cubic Ag-Cd-Zn compound Ag2CdZn in Fm-3m, no. 225 / r2SCAN / net spin moment: 0.00 μB/atom